DFT results

1. MnP-type PtSi, W in dilute solid solution: r²SCAN (remark: it replaces Pt) dissolution enthalpy under solute-saturated conditions 0.61 eV, ΔV on adding the solute -0.1 Å³ per solute atom
2. Ba2O6RuZr (space group #225), Al in dilute solid solution: r²SCAN (remark: it replaces Ru) dissolution enthalpy under solute-saturated conditions -0.07 eV, ΔV on adding the solute -5.4 Å³ per solute atom
3. LuPt2Si (space group #62), As in dilute solid solution: r²SCAN (remark: it replaces Si) dissolution enthalpy under solute-saturated conditions 0.81 eV, ΔV on adding the solute 4.0 Å³ per solute atom
4. Al2CTa3 (space group #213), Hf in dilute solid solution: r²SCAN (remark: it replaces Ta) dissolution enthalpy under solute-saturated conditions 0.31 eV, ΔV on adding the solute 3.4 Å³ per solute atom
5. Ti4Ge3Si (space group P21/m), dilute B solute on Si's site: r²SCAN dissolution enthalpy under solute-saturated conditions 1.42 eV, ΔV on adding the solute -8.2 Å³ per solute atom
6. hexagonal FeSn, Al in dilute solid solution: r²SCAN (remark: it replaces Sn) dissolution enthalpy under solute-saturated conditions 0.34 eV, ΔV on adding the solute -8.5 Å³ per solute atom, solute magnetic moment -0.1 μB
7. CHf6O (space group #163), Ir in dilute solid solution: r²SCAN (remark: it replaces O) dissolution enthalpy under solute-saturated conditions 2.86 eV, ΔV on adding the solute 18.8 Å³ per solute atom
8. Bi2MnSr (space group #139), Cu in dilute solid solution: r²SCAN+rVV10 (remark: it replaces Mn) dissolution enthalpy under solute-saturated conditions 0.40 eV, ΔV on adding the solute -7.8 Å³ per solute atom
9. ε-NTi2 (space group #136), dilute La_Ti defect: r²SCAN dissolution enthalpy under solute-saturated conditions 3.93 eV, ΔV on adding the solute 15.4 Å³ per solute atom
10. hexagonal Mn3Sn, Cu in dilute solid solution: r²SCAN (remark: it replaces Mn) dissolution enthalpy under solute-saturated conditions 0.47 eV, ΔV on adding the solute -2.4 Å³ per solute atom
11. Cu3SbSe4 (space group #121), Al in dilute solid solution: r²SCAN (remark: it replaces Sb) dissolution enthalpy under solute-saturated conditions -0.15 eV, ΔV on adding the solute -16.2 Å³ per solute atom
12. S6Sc5 (space group #12), Si in dilute solid solution: r²SCAN (remark: it replaces S) dissolution enthalpy under solute-saturated conditions 0.73 eV, ΔV on adding the solute 6.2 Å³ per solute atom